Simulation summary

When gold deposited at 0.2 monolayers per second on the (100) surface of palladium held at 360 K and +2% strain is calculated with PBE hop and exchange barriers with kinetic Monte Carlo, the fraction of atoms incorporated into the seed layer by exchange is 0.2 %.
We ran PBE hop and exchange barriers with kinetic Monte Carlo on Cu grown on Pd(100) at 300 K with a deposition rate of 0.01 ML/s and found that its fraction of atoms incorporated into the seed layer by exchange is 0.0 %.
We ran PBE hop and exchange barriers with kinetic Monte Carlo on Pd(100) homoepitaxy under +2% strain at 400 K and a deposition rate of 0.001 ML/s and found that its fraction of atoms incorporated into the seed layer by exchange is 0.0 %.
When the Rh epilayer grown at 60 monolayers/s on a (100)-oriented Rh substrate at 750 K is calculated with PBE hop and exchange barriers with kinetic Monte Carlo, the fraction of atoms incorporated into the seed layer by exchange is 0.0 %.